| compound | space group | system | theory | surface energy per unit area [J m-2] |
|---|---|---|---|---|
| Pt3GaGe5 | Imm2, orthorhombic | (101) slab | DFT-r2SCAN | 0.71 |
| TlInTeO6 | Cmmm, orthorhombic | (010) slab | r2SCAN+rVV10 | 1.25 |
| NiPdBe | P4/nmm, tetragonal | (110) slab | r2SCAN+rVV10 | 2.28 |
| MgPtGe | P-62m, hexagonal | (30-32) slab | DFT-PBEsol | 1.12 |
| PZO (PbZrO3) | Pnma, orthorhombic | (010) slab | DFT-r2SCAN | 0.76 |
| HoErOs2B4 | P21/m, monoclinic | (100) slab | r2SCAN+rVV10 | 2.79 |
| Cs2La2Ta3NbO14 | Cmm2, orthorhombic | (001) slab | DFT-r2SCAN | 0.27 |
| Ni(NO3)2 | C2/c | (10-1) surface | r2SCAN+U+rVV10 | 0.39 |
| LaSn | Cmcm, orthorhombic | (111) slab | DFT-r2SCAN | 0.74 |
| gamma2-Mn5Al8 | - | (02-21) slab | DFT-r2SCAN | 1.53 |
| Cu3AsS4 | P-43m | (111) surface | r2SCAN+rVV10 | 0.01 |
| Bi2PtO4 | P4/ncc, tetragonal | (100) slab | DFT-r2SCAN | 0.54 |